Computed values

Rb2 Se8 U3 (space group C2/m, no. 12) / r2SCAN+rVV10 / effective density of states in the valence band at 300 K 1.3e+20 per cm³ / ΔE to next VB (same spin) 0.46 eV / energy separation between the spin-up and spin-down valence-band maxima 0.77 eV
As3 Fe1 O9 (space group Cc, no. 9) / r2SCAN+U / C44 33.4 GPa / C55 35.0 GPa / C66 46.5 GPa / C15 -12.7 GPa / C25 -3.2 GPa / C35 -3.0 GPa
Ag2 As2 La1 (space group I4/mmm, no. 139) / r2SCAN meta-GGA / occupied As 4s band centre relative to EF -11.00 eV / As 4p PDOS per atom integrated over occupied states 3.8 / occupied As 4p band centre relative to EF -3.16 eV
Cu3Ag (space group P4/mmm) / r2SCAN meta-GGA / lightness in the CIE L*a*b* color space 86 / CIELAB a* (+ red, − green) 3 / color parameter b* 8 / C* value in CIELAB color space 9